Calculated properties

Crystal & Symmetry & System & Functional & Remark & Number of singly occupied orbitals in the 0 charge state & Number of singly occupied orbitals in the -1 charge state \\
\hline
zinc selenogallate & No. 111 & Zn-on-Ga antisite & r²SCAN with HSE06 band edges & further charges may be stable & 1 & 0.00 \\